First-principles data

bulk HfF4 [C2/c], etch reaction HfF4(s) + 4 Hhfac(g) → Hf(hfac)4(g) + 4 HF(g) / RPBE//r2SCAN+rVV10 (remark: only r2SCAN+rVV10 has a lab check's verdict) / overall reaction energy per atom removed: 1.79 eV
fluorinated (0001)-oriented alpha-phase Al$_{2}$O$_{3}$, fluorine areal density 15.3×10¹⁴ cm⁻², reaction Al* + 3 F* + 2 pyridine(g) → Al vacancy + AlF3(py)2(g) (py = pyridine) at a top Al atom (originally bonded to 3 O and 3 F), 1.37 nm² surface cell / rev-vdW-DF2//r2SCAN+rVV10 (remark: not checked against measurements) / overall reaction energy per atom removed: 1.41 eV
fluorinated monoclinic HfO$_{2}$(-111) surface at a F coverage of 18.3 nm⁻², reaction Hf* + 4 F* + SiCl4(g) → Hf vacancy + HfF3Cl(g) + SiFCl3(g) at a top Hf atom (originally bonded to already come out onto the surface, 6.3 Å from its site, and has 6 F), surface: rebuilt, cell area: 1.31 nm² / RPBE//r2SCAN+rVV10 (remark: r2SCAN+rVV10 missed its lab check on which materials etch; the surface has many rebuilt forms, and lower ones may exist; the surface is metastable, as it has a lower form) / overall reaction energy per atom removed: 0.79 eV
glassy ZrF$_{4}$, reaction Zr* + 4 F* + 2 Hhfac(g) → Zr vacancy + ZrF2(hfac)2(g) + 2 HF(g) at a top Zr atom (originally bonded to 6 F), 1.39 nm² surface cell / ωB97M-V//r2SCAN+rVV10 (remark: r2SCAN+rVV10 missed its lab check on which materials etch; one site of one small amorphous model) / overall reaction energy per atom removed: 2.46 eV
MgCl$_{2}$(10-14), reaction Mg* + 2 Cl* + Hhfac(g) → Mg vacancy + MgCl(hfac)(g) + HCl(g) at a top Mg atom (originally bonded to 5 Cl), 1.56 nm² surface cell / ωB97M-V//r2SCAN+rVV10 (remark: r2SCAN+rVV10 missed its lab check on which materials etch) / overall reaction energy per atom removed: 2.69 eV
ScF$_{3}$ (bulk) [Pm-3m], etch reaction ScF3(s) + 3 HCl(g) → ScCl3(g) + 3 HF(g) / RPBE//r2SCAN+rVV10 (remark: only r2SCAN+rVV10 has a lab check's verdict) / overall reaction energy per atom removed: 2.99 eV
defective α-AlF$_{3}$(01-12) surface with one AlF$_{3}$ added as an ad-unit, reaction Al* + 3 F* + 2 NMe3(g) → AlF3(NMe3)2(g) at the added Al atom (originally bonded to 5 F), 1.92 nm² surface cell / HSE06-D3(BJ)//r2SCAN+rVV10 (remark: not checked against measurements) / overall reaction energy per atom removed: 0.26 eV
fluorinated beta-Ga$_{2}$O$_{3}$(010), 11.6 F/nm², reaction Ga* + 3 F* + THF(g) → Ga vacancy + GaF3(THF)(g) at a top Ga atom (originally bonded to 3 F and 2 O), 1.37 nm² surface cell / rev-vdW-DF2//r2SCAN+rVV10 (remark: not checked against measurements; the surface is metastable, as it has a lower form) / overall reaction energy per atom removed: 2.69 eV
fluorinated bixbyite In$_{2}$O$_{3}$(111), F areal density 3.4 × 10¹⁴ cm⁻², reaction In* + 3 F* + 2 PMe3(g) → In vacancy + InF3(PMe3)2(g) at a top In atom (originally bonded to 3 O and 3 F), 1.78 nm² surface cell / HSE06-D3(BJ)//r2SCAN+rVV10 (remark: not checked against measurements) / overall reaction energy per atom removed: 3.40 eV
LaF3(0001), reaction La* + 3 F* + 3 CH3OH(g) → La vacancy + La(OCH3)3(g) + 3 HF(g) at a top La atom (originally bonded to 9 F), 1.33 nm² cell / ωB97M-V//r2SCAN+rVV10 (remark: r2SCAN+rVV10 missed its lab check on which materials etch) / overall reaction energy per atom removed: 8.47 eV
SnF$_{4}$(001), reaction Sn* + 4 F* + 3 HCl(g) → Sn vacancy + SnFCl3(g) + 3 HF(g) at a top Sn atom (originally bonded to 6 F), 1.65 nm² surface cell / r2SCAN+rVV10 (remark: this method missed its lab check on which materials etch) / overall reaction energy per atom removed: 3.42 eV
ZnO (bulk) [P63mc], etch reaction ZnO(s) + 2 HCl(g) + 2 PEt3(g) → ZnCl2(PEt3)2(g) + H2O(g) / r2SCAN+rVV10 / overall reaction energy per atom removed: -2.36 eV
MgF$_{2}$(110), reaction Mg* + 2 F* + HNMe2(g) → Mg vacancy + MgF(NMe2)(g) + HF(g) at a top Mg atom (originally bonded to 5 F), 1.58 nm² surface cell / ωB97M-V//r2SCAN+rVV10 (remark: r2SCAN+rVV10 missed its lab check on which materials etch) / overall reaction energy per atom removed: 7.38 eV
TiO$_{2}$ (bulk) [I41/amd], etch reaction TiO2(s) + 4 Hacac(g) → Ti(acac)4(g) + 2 H2O(g) / HSE06-D3(BJ)//r2SCAN+rVV10 (remark: only r2SCAN+rVV10 has a lab check's verdict) / overall reaction energy per atom removed: 1.28 eV
NiCl2(10-14), reaction Ni* + 2 Cl* + C2H6(g) → Ni vacancy + NiCl(C2H5)(g) + HCl(g) at a top Ni atom (originally bonded to 5 Cl), 1.44 nm² cell / rev-vdW-DF2//r2SCAN+rVV10 (remark: r2SCAN+rVV10 missed its lab check on which materials etch; another spin state is close in energy; its electronic state is in doubt) / overall reaction energy per atom removed: 3.82 eV
glassy HfF$_{4}$, reaction Hf* + 4 F* + 3 Sn(acac)2(g) → Hf vacancy + HfF(acac)3(g) + 3 SnF(acac)(g) at a top Hf atom (originally bonded to 6 F), 1.39 nm² surface cell / ωB97M-V//r2SCAN+rVV10 (remark: r2SCAN+rVV10 missed its lab check on which materials etch; one site of one small amorphous model) / overall reaction energy per atom removed: 2.05 eV
fluorinated monoclinic ZrO$_{2}$(-111) surface at a F coverage of 18.0 nm⁻², reaction Zr* + 4 F* + 4 HCl(g) → Zr vacancy + ZrCl4(g) + 4 HF(g) at a top Zr atom (originally bonded to already come out onto the surface, 6.4 Å from its site, and has 6 F), surface: rebuilt, cell area: 1.33 nm² / r2SCAN+rVV10 (remark: this method missed its lab check on which materials etch; the surface has many rebuilt forms, and lower ones may exist; the surface is metastable, as it has a lower form) / overall reaction energy per atom removed: 3.32 eV
5-fold site on the GaF$_{3}$(01-12) surface, reaction Ga* + 3 F* + 2 HCOOH(g) → Ga vacancy + GaF(HCOO)2(g) + 2 HF(g) at a top Ga atom (originally bonded to 5 F), 2.01 nm² surface cell / r2SCAN+rVV10 (remark: this method missed its lab check on which materials etch) / overall reaction energy per atom removed: 4.14 eV
ZnCl$_{2}$ (bulk) [Pna21], etch reaction ZnCl2(s) + 2 HNMe2(g) → Zn(NMe2)2(g) + 2 HCl(g) / rev-vdW-DF2//r2SCAN+rVV10 (remark: only r2SCAN+rVV10 has a lab check's verdict) / overall reaction energy per atom removed: 3.66 eV
solid copper [Fm-3m], etch reaction Cu(s) + 2 Hacac(g) → Cu(acac)2(g) + H2(g) / RPBE//r2SCAN+rVV10 (remark: only r2SCAN+rVV10 has a lab check's verdict) / overall reaction energy per atom removed: 1.19 eV
LiF(100), reaction Li* + F* + 2 PMe3(g) → Li vacancy + LiF(PMe3)2(g) at a top Li atom (originally bonded to 5 F), 1.18 nm² surface cell / HSE06-D3(BJ)//r2SCAN+rVV10 (remark: not checked against measurements) / overall reaction energy per atom removed: 2.79 eV
ZnF$_{2}$ (bulk) [P42/mnm], etch reaction ZnF2(s) + 2 H2(g) → ZnH2(g) + 2 HF(g) / HSE06-D3(BJ)//r2SCAN+rVV10 (remark: only r2SCAN+rVV10 has a lab check's verdict) / overall reaction energy per atom removed: 3.37 eV
(111) surface of β-PbF$_{2}$, reaction Pb* + 2 F* + CH4(g) → Pb vacancy + PbF(CH3)(g) + HF(g) at a top Pb atom (originally bonded to 7 F), 1.35 nm² surface cell / RPBE//r2SCAN+rVV10 (remark: r2SCAN+rVV10 missed its lab check on which materials etch; the vacancy's form may be peculiar to r2SCAN+rVV10) / overall reaction energy per atom removed: 4.52 eV